DFT results

Calculations on orthorhombic Ti$_{2}$TaAl$_{3}$ in No. 65 with DFT-PBEsol yield an E$_{f}$ of -0.4 eV per atom.
With DFT (r2SCAN), we obtain for Li2UF8 in I4/mmm a hole conductivity effective mass (directional harmonic mean) of 2.811 m_e.
Calculations on rhombohedral Mn$_{4}$Co$_{8}$Pb$_{3}$Si in No. 166 with DFT (r2SCAN) yield an E$_{f}$ of 0.0 eV per atom.
Calculations on cubic palladium dichloride in No. 205 with DFT-PBEsol yield an average DOS within approximately ±0.4 eV of the Fermi level of 0.621 states/eV per atom.
With DFT (r2SCAN), we obtain for monoclinic Ru$_{2}$Hf$_{2}$C$_{3}$ in No. 12 (lattice parameters set to Cr$_{2}$Hf$_{2}$C$_{3}$ values) an average DOS within approximately ±0.2 eV of the Fermi level of 0.491 states/eV per atom.
Calculations on hexagonal ordered W$_{0.5}$Mo$_{0.5}$SSe in No. 187 with GFN1-xTB (tight binding) (remark: doubtful: it relaxed to a cell whose proportions differ from the given one's by over 8%; without LO-TO splitting) yield a maximum zone-center phonon frequency (no LO-TO splitting) of 398 cm⁻¹.
Calculations on MgCoNi2B in P4/mmm with MGGAC (remark: doubtful: the average over energy may be far from the value at the Fermi level itself, and can even change the other way) yield an average DOS within approximately ±0.2 eV of the Fermi level of 0.338 states/eV per atom.
Calculations on tetragonal VNbWRu$_{3}$ in No. 99 (under biaxial strain of -0.8% in the (001) plane) with DFT (r2SCAN) yield an a of 2.894 Å, a lattice constant c of 10.47 Å, a calculated density of 11.94 g cm⁻³, a mean NN distance of 2.619 Å, a minimum first-shell coordination distance d$_{min}$ of Ru of 2.498 Å and a distance from ruthenium to the furthest atom in its first coordination sphere of 2.962 Å.